Calculated properties

Ti₂ZnN in P6₃/mmc, No. 194 was studied in r2SCAN, where its net magnetic moment μ equals 0.0 μB/atom.